Computed values

Compound	Space group	Theory	Result
PdTlPb<sub>6</sub>	I4/m	r2SCAN meta-GGA	formation energy -0.07 eV/atom
CsBiTe2	R-3m	HSE06 hybrid DFT	computed band gap 1.59 eV
Co<sub>6</sub>H	C2/m	r2SCAN meta-GGA	formation energy 0.06 eV/atom
Cs<sub>5</sub>S<sub>2</sub>Cl	I4/mcm	HSE06 hybrid DFT	computed least direct gap 3.15 eV
Cs<sub>5</sub>TlTe<sub>2</sub>S	Amm2	optB86b-vdW	net magnetic moment 0.00 μB/atom
GdBe<sub>2</sub>	Fd-3m	GGA-PBE	largest atomic moment 7.00 μB; magnetisation 0.00 T; size of the spin polarisation at Fermi level 0.0 %; lead of parallel spins over the best other order -56 meV per magnetic atom
TlTaF6	R-3	r2SCAN meta-GGA	energy above competing phases 27 meV/atom
Rb<sub>3</sub>CuC<sub>4</sub>	I4/mmm	HSE06 hybrid DFT	formation energy 0.33 eV/atom
Ta<sub>5</sub>NbMn<sub>6</sub>C<sub>2</sub>	I4<sub>1</sub>md	r2SCAN meta-GGA	volume 14.0 Å³/atom
Sr<sub>2</sub>ScOsO<sub>6</sub>	I4/m	r2SCAN meta-GGA	volume 12.8 Å³/atom
BaSrS2	P4/nmm	r²SCAN+rVV10	density 3.99 g/cm³; energy above competing phases 25 meV/atom; cohesive energy 5.02 eV/atom
Li<sub>2</sub>ZrN<sub>2</sub>	P-3m1	GGA-PBE	density 4.32 g/cm³; energy above competing phases -155 meV/atom; cohesive energy 5.13 eV/atom